the reaction Ni(iPr-dad)2* → Ni(CH3CH(CH2)NCHCHNCH(CH3)CH3)(iPr-dad)* + H* on Al-terminated NiAl(100), iPr-dad: 1,4-diisopropyl-1,4-diazabutadiene; RPBE//rev-vdW-DF2 (remark: this method puts whole depositions too far uphill); reaction energy with each species adsorbed separately: -3.34 eV
the reaction SiH3CH3* → CH3* + SiH3* on Ni/Si-terminated NiSi(111) precovered with 0.6 iPr-dad per nm², 1.54 nm² cell, iPr-dad: 1,4-diisopropyl-1,4-diazabutadiene; RPBE//rev-vdW-DF2 (remark: not checked against measurements; an adsorbed state may be short-lived); reaction energy with each species adsorbed separately: -1.10 eV
reaction IrO(MeCp)* → Ir(MeCp)* + O* on Ir(100); r²SCAN+rVV10//rev-vdW-DF2 (remark: this method puts whole depositions too far uphill; an adsorbate's ring lies on the surface, and has nearly left its metal); reaction energy with each species adsorbed separately: -0.46 eV
surface reaction of adsorbed Zr(CH3)Br3 with adsorbed H, giving adsorbed ZrBr3 and CH4, on the Al-terminated (110) face of D0₂₃-type ZrAl3; optB88-vdW//rev-vdW-DF2 (remark: this method puts whole depositions too far uphill); reaction energy with each species adsorbed separately: 0.29 eV